DFT results

crystal & case & method & remark & result \\
\hline
an O vacancy near the interface of amorphous Al2O3 on β-Ga2O3(-201) & 3.4 Å into the amorphous Al2O3 from interface 1, at a site bonded to 3 Al & TASK & one site in one model; a metastable level in HSE06; the same calculation in HSE06 missed its lab check & Fermi-level position of the +1/0 charge-state crossover above the β-Ga$_{2}$O$_{3}$ VBM 3.30 eV \\
amorphous In-Ga-Zn-O (In:Ga:Zn = 2:3:1) & O atom (neighbours Ga at 1.83 Å (which has 4 O), In at 2.12 Å (4 O), In at 2.13 Å (4 O); 2.69 Å from the defect) at an O vacancy (charge 0; the missing O was bonded to 3 In; nearest metals In at 1.4 Å, In at 2.1 Å, In at 2.2 Å, Ga at 3.1 Å and Zn at 3.3 Å) & DFT-r2SCAN & not checked against measurements; a learned potential made the glass; with the core hole its sign may differ & ΔE$_{B}$(O 1s, initial state) with respect to the pristine-film O average 0.10 eV; initial-state ΔBE(O 1s) vs. the same atom without the defect 0.46 eV \\
sublimation reaction 2 HgI$_{2}$(s) → Hg$_{2}$I$_{4}$(g) & layered I41/amd phase, primitive cell with Z = 8 & PBE0-D4//rev-vdW-DF2 & the same calculation in rev-vdW-DF2 missed its lab check on differences between like compounds & E$_{sub}$ (no ZPE or thermal corrections) 166.1 kJ mol⁻¹; subl. enthalpy (298 K) 161.0 kJ mol⁻¹ \\
an O vacancy near the interface of SiO2 on the polar faces of 4H-SiC & 3.1 Å into the amorphous SiO2 from interface 1, the Si face, (0001), of 4H-SiC against SiO2, total charge 0, reaction: Si-Si + NH3 → Si-NH2 + H-Si & DFT-HSE06 & one path at one site in one model; the bonds that change differ from those named; an end point may not be fully relaxed; the products have a lower arrangement; not checked against measurements & energy of the transition state relative to the final state 1.89 eV \\
acid–base equilibrium [Co(CH$_{2}$N$_{5}$)(H$_{2}$O)$_{5}$]²⁺ ⇌ H⁺ + [Co(CH$_{2}$N$_{5}$)(OH)(H$_{2}$O)$_{4}$]⁺ in aqueous medium & ligand, in any protonation state: 5-aminotetrazolate & PBE0-D3(BJ)/SMD//B3LYP-D4 with 12 explicit outer waters & the same calculation in ωB97M-V/SMD missed its lab check; the method's mean absolute error on like measurements is 2.2 log units; a ligand is largely a radical, so the oxidation state is only formal & acidity constant pK_a at 25 °C 8.4 \\
monoclinic As$_{2}$Te$_{3}$ & Co$_\text{As}$ defect, Wyckoff letter i, multiplicity 4, bonded to 6 Te, mean bond length 2.88 Å & r2SCAN+rVV10 & - & nearest-neighbour distance d$_{NN}$ of Co (neighbour: Te), charge 0 2.54 Å; magnitude of the Co displacement from its lattice site for defect charge 0 0.14 Å \\
hydrogenated amorphous silicon, with 10% H (modelled as H12Si108) & reaction Si-H + HBr → Si-Br + H2 of one molecule with one Si-H bond, lowest found in a search over such bonds & rev-vdW-DF2 on r2SCAN+rVV10 geometries & the same calculation in r2SCAN+rVV10 missed its lab check on reaction energies; a learned potential made the glass; some cells of the glass have a lower form & reaction energy (relative to the gas-phase molecule and pristine glass, by-product in the gas phase, negative if exothermic) -1.04 eV \\
RuF5···SiF2 reactant complex on the gas-phase insertion pathway to Ru(SiF3)F4 & spin multiplicity 4 & PBE0-D3(BJ)//ωB97X-D3(BJ) & not checked against measurements & relative enthalpy at 298 K (vs. separated reactants) -172.9 kJ mol⁻¹ \\